Calculations on NaNbO2 in P-6m2 with r2SCAN meta-GGA yield a net spin moment of 0.00 μB/atom.

With optB86b-vdW, we obtain for NbWO2Cl4 in Cm a net spin moment of 0.00 μB/atom.

With r²SCAN+rVV10, we obtain for TiNF in Pmmn a net spin moment of 0.00 μB/atom.

With r²SCAN+rVV10, we obtain for In2Al2SnTe4 in P-4 a net spin moment of 0.00 μB/atom.

With DFT (PBEsol), we obtain for TiWC2 in P63/mmc a net spin moment of 0.00 μB/atom.

With HSE06+D3, we obtain for NdSmO3 in R-3 (remark: 4f moments left out) a net spin moment of 0.00 μB/atom.

Calculations on Ti3BeB5 in Cmcm with r2SCAN meta-GGA (remark: the magnetic order is undecided) yield a net spin moment of 0.06 μB/atom.

Calculations on Cu2HgSnSe4 in P-4m2 with r²SCAN+rVV10 yield a net spin moment of 0.00 μB/atom.

With r²SCAN+rVV10, we obtain for Sr3SnS4 in R3m a net spin moment of 0.00 μB/atom.

Calculations on CuCdPtO4 in P2/m with r²SCAN+rVV10 yield a net spin moment of 0.00 μB/atom.

With r²SCAN+rVV10, we obtain for Tm3Ag3Sb4 in I-43d (remark: 4f moments left out) a net spin moment of 0.00 μB/atom.

With r2SCAN meta-GGA, we obtain for ScGe3 in Cmcm a net spin moment of 0.00 μB/atom.

With HSE06 hybrid DFT, we obtain for ScCrTe3 in P6322 (remark: the magnetic order is undecided) a net spin moment of 0.00 μB/atom.

Calculations on Rb2NiF5 in P4/mmm with r²SCAN+U yield a net spin moment of 0.00 μB/atom.

Calculations on CuCl2 in Pnnm with r²SCAN+rVV10 yield a net spin moment of 0.00 μB/atom.

Calculations on Ge4NbN7 in F-43m with r2SCAN meta-GGA yield a net spin moment of 0.00 μB/atom.